DFT results

- NaSbTe2 in P1, P1 ordering, 58% unlike pairs: Hartree-Fock (remark: doubtful: it includes the strain energy of another functional's geometry) configurational energy (C2/c ordering taken as zero) 61.95 meV atom⁻¹
- MgMnCo2 in R-3m: HSE06 (remark: doubtful) average volume per atom 15.5 Å^3/atom